Calculated properties

Task: estimate the r²SCAN+rVV10 result for Te substituting for I in SrHOI (P63mc) (1 in 8).
Answer: total magnetic moment per cell 1 Bohr magnetons and largest local spin magnetic moment μ_spin 0.563 Bohr magnetons

Task: estimate the r2SCAN result for O_Cl in potassium chloride (25% O doping).
Answer: total magnetic moment per cell 1 Bohr magnetons

Task: estimate the WC result for Se substituting for Cl in CsCdCl2Br (P4/mmm) (1 in 12).
Answer: total magnetic moment per cell 1 Bohr magnetons and largest local spin magnetic moment μ_spin 0.770 Bohr magnetons

Q: What does r2SCAN give for Cu_Mn^{×} in LiCu3MnS4 (P-43m) (periodic cell with 36 atoms)?
A: The total magnetic moment per cell is 6.119 Bohr magnetons and the largest local spin magnetic moment μ_spin is 2.923 Bohr magnetons.

Task: estimate the HSE12 result for P substituting for O (site 1 of 3) in Mg3V2O8 (Cmce) (1 in 16).
Answer: total magnetic moment per cell 1 Bohr magnetons

Task: estimate the vdW-DF2 result for Zr_Cd in zinc-blende cadmium sulfide (1 out of 16) (remark: doubtful: the moment doesn't fit the electron count, so bands are partly filled on this k-mesh).
Answer: total magnetic moment per cell 1.034 Bohr magnetons and largest local spin magnetic moment μ_spin 0.582 Bohr magnetons

Q: What does DD-RSH-CAM give for V_In^{×} (site 1 of 2) in In5AlAs6 (P31m) (periodic cell with 36 atoms)?
A: The total magnetic moment per cell is 1 Bohr magnetons and the largest local spin magnetic moment μ_spin is 0.180 Bohr magnetons.

Task: estimate the Hartree-Fock result for Xe_i^{×} in CaFeSbO5 (C2/c) (periodic cell with 32 atoms).
Answer: total magnetic moment per cell 0.000 Bohr magnetons and largest local spin magnetic moment μ_spin 4.484 Bohr magnetons

Q: What does r²SCAN+rVV10 give for Li_i^{×} in SrPbTi2O6 (P-1) (periodic cell with 40 atoms) (remark: doubtful)?
A: The total magnetic moment per cell is 0.000 Bohr magnetons and the largest local spin magnetic moment μ_spin is 0.000 Bohr magnetons.

Q: What does LDA give for Cl_Se (site 2 of 2) in Na2PdSe2 (Cmc21) (8.33% Cl doping) (remark: doubtful: the moment doesn't fit the electron count, so bands are partly filled on this k-mesh)?
A: The total magnetic moment per cell is 0.664 Bohr magnetons and the largest local spin magnetic moment μ_spin is 0.135 Bohr magnetons.

Q: What does vdW-DF-C09 give for Ge_As in KNa2AsI6 (R3) (1 out of 4)?
A: The total magnetic moment per cell is 1 Bohr magnetons and the largest local spin magnetic moment μ_spin is 0.161 Bohr magnetons.

Task: estimate the HSE12s result for V_As^{×} (site 2 of 4) in Ga7P3As4 (R3m) (periodic cell with 42 atoms) (remark: doubtful).
Answer: total magnetic moment per cell 0.500 Bohr magnetons and largest local spin magnetic moment μ_spin 0.053 Bohr magnetons

Q: What does PBEsol give for Si_P in Cd3PI3 (Pm) (1 out of 4) (remark: doubtful: the moment doesn't fit the electron count, so bands are partly filled on this k-mesh)?
A: The total magnetic moment per cell is 0.629 Bohr magnetons and the largest local spin magnetic moment μ_spin is 0.130 Bohr magnetons.

Task: estimate the r2SCAN result for V_Sb^{×} (next to 2 Fe and 8 Zr) in Zr10FeSb5 (C2) (periodic cell with 32 atoms) (remark: doubtful).
Answer: total magnetic moment per cell 3.792 Bohr magnetons

Task: estimate the PBEsol result for Si_Ge in Mn2FeGeN (I4/mcm) (1 out of 8) (remark: doubtful).
Answer: total magnetic moment per cell 1.025 Bohr magnetons

Q: What does r2SCAN give for Cl substituting for F in SrMnF6 (R-3m) (1 in 24)?
A: The total magnetic moment per cell is 12 Bohr magnetons and the largest local spin magnetic moment μ_spin is 2.580 Bohr magnetons.

Task: estimate the PBEsol result for a vanadium substitutional on Cd (site 3 of 3) in MgCd3Te4 (Pm) (1 out of 12).
Answer: total magnetic moment per cell 3 Bohr magnetons and largest local spin magnetic moment μ_spin 2.492 Bohr magnetons

Task: estimate the OFR2 result for Ta_Cu in roquesite (copper indium sulfide) (1 out of 8) (remark: doubtful: the moment doesn't fit the electron count, so bands are partly filled on this k-mesh).
Answer: total magnetic moment per cell 1.037 Bohr magnetons and largest local spin magnetic moment μ_spin 0.639 Bohr magnetons

Task: estimate the r²SCAN+D3(BJ)-ATM result for Zr_Nb in Cs5Nb2S4Cl9 (Immm) (1 out of 4).
Answer: total magnetic moment per cell 1 Bohr magnetons and largest local spin magnetic moment μ_spin 0.586 Bohr magnetons

Task: estimate the MS0 result for Ce_Y in fergusonite yttrium tantalate (C2/c) (1 out of 4).
Answer: total magnetic moment per cell 1 Bohr magnetons and largest local spin magnetic moment μ_spin 0.878 Bohr magnetons

Q: What does HLE16 give for Y_Ba in BaTi2HfO6 (Pmn21) (1 out of 4)?
A: The total magnetic moment per cell is 9.001 Bohr magnetons and the largest local spin magnetic moment μ_spin is 1.165 Bohr magnetons.

Task: estimate the AM05 result for Al_As^{×} (site 4 of 7) in Al8As7Sb (Cm) (periodic cell with 32 atoms) (remark: doubtful: the moment doesn't fit the electron count, so bands are partly filled on this k-mesh).
Answer: total magnetic moment per cell 1 Bohr magnetons and largest local spin magnetic moment μ_spin 0.263 Bohr magnetons

Q: What does MS0 give for a neutral Cl interstitial in KNa2SbCl6 (R3) (30-atom cell) (remark: doubtful: the moment doesn't fit the electron count, so bands are partly filled on this k-mesh)?
A: The total magnetic moment per cell is 0.503 Bohr magnetons and the largest local spin magnetic moment μ_spin is 0.101 Bohr magnetons.

Task: estimate the GAM result for Sc_Ni in nickel germanate (Fd-3m) (1 out of 8).
Answer: total magnetic moment per cell 13 Bohr magnetons and largest local spin magnetic moment μ_spin 1.509 Bohr magnetons

Task: estimate the r2SCAN result for V_Y^{×} in YSc4AlN6 (Pmm2) (periodic cell with 48 atoms) (remark: doubtful: the moment doesn't fit the electron count, so bands are partly filled on this k-mesh).
Answer: total magnetic moment per cell 1.492 Bohr magnetons and largest local spin magnetic moment μ_spin 0.363 Bohr magnetons

Task: estimate the LDA result for a neutral Am vacancy in AmCl3 (P63/m) (24-atom cell).
Answer: total magnetic moment per cell 27 Bohr magnetons and largest local spin magnetic moment μ_spin 5.580 Bohr magnetons

Q: What does WC give for In_P^{×} (site 5 of 6) in In2Ga2P3As (P3m1) (periodic cell with 48 atoms) (remark: doubtful)?
A: The total magnetic moment per cell is 0.111 Bohr magnetons and the largest local spin magnetic moment μ_spin is 0.009 Bohr magnetons.

Task: estimate the MS0 result for Ca_Sn (site 2 of 2) in tin disulfide (R-3m) (1 out of 12).
Answer: total magnetic moment per cell 2.001 Bohr magnetons

Q: What does optB88-vdW give for N_O (site 2 of 3) in HfTi3O8 (Immm) (1 out of 32)?
A: The total magnetic moment per cell is 1 Bohr magnetons and the largest local spin magnetic moment μ_spin is 0.670 Bohr magnetons.

Q: What does optPBE-vdW give for He_i^{×} in plutonium trichloride (P63/m) (periodic cell with 24 atoms)?
A: The total magnetic moment per cell is 30 Bohr magnetons and the largest local spin magnetic moment μ_spin is 4.999 Bohr magnetons.

Task: estimate the rVV10 result for C_N (site 2 of 4) in Ga5Al3N4P4 (R3m) (1 out of 12) (remark: doubtful).
Answer: total magnetic moment per cell 0.003 Bohr magnetons and largest local spin magnetic moment μ_spin 0.000 Bohr magnetons

Q: What does r2SCAN give for V_In^{×} (site 1 of 2) in In4GaAlN6 (P3) (periodic cell with 36 atoms)?
A: The total magnetic moment per cell is 3 Bohr magnetons and the largest local spin magnetic moment μ_spin is 0.657 Bohr magnetons.